DFT results

1. Sc3InO (Pm-3m): r²SCAN, harmonic r2SCAN-calculated lowest optical vibrational frequency at Γ (minus sign for imaginary modes) 153 1/cm, highest optical phonon frequency at the Gamma point calculated with r2SCAN without LO/TO splitting 450 1/cm, softest cell-doubling zone-boundary phonon in r2SCAN (imaginary frequencies given as negative) 102 1/cm, frequency of the leading phonon instability in r²SCAN (negative, 0 if no mode is unstable) 0 1/cm, maximum phonon wavenumber at the r2SCAN level 450 1/cm, centre of gravity of the r²SCAN vibrational density of states 224 1/cm
2. TiTe (P63/mmc): r²SCAN, harmonic r2SCAN-calculated lowest optical vibrational frequency at Γ (minus sign for imaginary modes) 118 1/cm, highest optical phonon frequency at the Gamma point calculated with r2SCAN without LO/TO splitting 247 1/cm, softest cell-doubling zone-boundary phonon in r2SCAN (imaginary frequencies given as negative) -48 1/cm, frequency of the leading phonon instability in r²SCAN (negative, 0 if no mode is unstable) -48 1/cm, maximum phonon wavenumber at the r2SCAN level 249 1/cm